Computed values

[r²SCAN] InGaZnO4 in the amorphous phase, In atom (neighbours O at 2.14, 2.17, 2.18, 2.22, 2.28 and 2.36 Å; nearest metal Zn at 3.12 Å; 5.7 Å from the defect) at an O vacancy (charge +1; the missing O was bonded to 3 In and 1 Ga; nearest metals In at 2.0 Å, In at 2.1 Å, In at 2.4 Å, Ga at 2.4 Å and Ga at 2.9 Å) (remark: a learned potential made the glass; this form is never the stable one in HSE06): s-like net spin within the atom's PAW radius = 0.003 electrons, p component of the local spin magnetization in the PAW sphere = 0.002 electrons, spin-up minus spin-down d occupation in the atom's PAW sphere = 0.001 electrons
[DFT-LDA] monoclinic HfO2, space group P21/c, doped with indium (6.25% of cation sites) and containing 1.56% compensating oxygen vacancies, clamped to the polar phase's (111) plane at 0% biaxial strain, in its own lowest orientation, one quasi-random Hf30In2O63 cell (remark: not checked against measurements): average clamped static dielectric constant = 23.9, out-of-plane static dielectric constant at constant strain, long axis about 55° and twofold axis about 55° off the film normal, the normal lying in its acute angle = 20.3, ε∞ (mean) = 4.93, lowest principal static dielectric constant at constant strain = 15.5, intermediate principal static dielectric constant at constant strain = 21.4, maximum principal static dielectric constant, strain-clamped = 34.8